Calculated properties

| compound | symmetry | case | method | density of states within about 0.4 eV of the Fermi level [states/eV per atom] |
|---|---|---|---|---|
| LiCaSn | #187 | Ni-for-Li substitution (3-fold site), 1 in 12 | rev-vdW-DF2 | 0.510 |
| C15 MgZn2 | #227 | Ti-for-Mg substitution, 1 in 8 | SCAN | 0.313 |
| Pt3Ni4Ge3Si | P3m1 | - | r2SCAN | 0.414 |
| Ru4Pb4O13 | I-4m2 | neutral O vacancy (site 1 of 3), 42-atom cell | RPBE | 0.555 |
| ordered Pt5TlAs0.5P0.5 | #47 | neutral native Pt interstitial, 28-atom cell | LDA | 0.359 |
| HfTi2NbSi8 | #6 | neutral Si vacancy (site 1 of 8), 24-atom cell | r2SCAN | 0.254 |
| Ti2CN | #59 | - | AM05 | 0.299 |
| Ti5Si3C | #193 | neutral Si on the C site, 36-atom cell | PBE | 0.562 |